Computed values

the tetragonal ZnTe(1 0 0) surface (space group P42/mnm, no. 136) (11.1 Å thick layer) was studied in DFT-LDA (remark: doubtful: it includes the strain energy of another functional's geometry), where its surface energy equals 0.3 J m-2. In experiments on ZnTe (F-43m), the surface energy is 0.56 J/m² ((110) face, fracture energy, fracture experiments).